DFT results

Ba8As5 in C2/m, monoclinic
functional: r2SCAN+rVV10
DOS at the Fermi level: 0.19 per eV per atom
Sommerfeld parameter γ from the bare DOS at EF: 5.9 mJ/(mol K²)

Au7GaGe2 in Cmmm
functional: r2SCAN
EFG asymmetry parameter η at the Ge site: 0.12